DFT results

Crystal & Space group & Case & Functional & Remark & Energy relative to the P-6m2 order [meV/atom] \\
\hline
Ni4SeTe3 & P-3m1 & P-3m1 order with 50% unlike pairs & optB86b-vdW & doubtful: it includes the strain energy of another functional's geometry & -0.611 \\
hexagonal GeO4Ti & P63mc, no. 186 & - & rigid-ion Morse (force field) & - & 0.125 \\
HfZrN2 & Pmmn & - & MACE-MPA-0 (machine-learned potential) & - & -1.774 \\
orthorhombic AgCo & Pmmn, no. 59 & - & EAM (force field) & doubtful: it relaxed to a cell whose proportions differ from the given one's by over 8% & -10.90 \\
trigonal SSeW & P3m1, no. 156 & - & vdW-DF-C09 & doubtful: it includes the strain energy of another functional's geometry & -1.433 \\
Mg3ZnO4 & P-3m1 & P-3m1 order with 50% unlike pairs & SevenNet-l3i5+D3(BJ) (machine-learned potential) & - & -0.144 \\
orthorhombic AgRu & Pmmn, no. 59 & - & PW91 & doubtful: it includes the strain energy of another functional's geometry & -98.28 \\
trigonal Bi3Ni4Sb & P-3m1, no. 164 & P-3m1 ordered phase, 50% dissimilar pairs & r²SCAN & doubtful: it includes the strain energy of another functional's geometry & 0.214 \\